DFT results

Q: What does DFT-r2SCAN give for RbTlTaSBr₅ [Imm2] (remark: doubtful)?
A: The harmonic average of the effective mass of holes over crystal directions is 1.274 m0.

Task: estimate the DFT-HSE06 result for Ca₅MgTe₄S₂ [C2/m].
Answer: harmonic average of the effective mass of holes over crystal directions 0.366 m0

Task: estimate the DFT (LDA) result for Li₂PbF₆ [P3̄1m] (remark: doubtful).
Answer: harmonic average of the effective mass of holes over crystal directions 6.229 m0

Q: What does DFT (LDA) give for TlHgInBr₅Cl [P1] (remark: doubtful: it relaxed to a cell whose proportions differ from the given one's by over 8%)?
A: The harmonic average of the effective mass of holes over crystal directions is 1.031 m0 and the ΔE_mix vs. P312 TlHgInCl₆ and P312 TlHgInBr₆ is -3.090 meV/atom.